[r²SCAN] substitutional As on the Si site at the Σ3 (112)[1-10] symmetric tilt grain boundary in CoSi2 (fluorite structure), solute replacing Si at 1.4 Å from the GB plane, coverage of 1 atom per 1.04 nm² (remark: not checked against measurements): segregation energy relative to a substitutional site in bulk CoSi2 (negative = favorable segregation) = 0.03 eV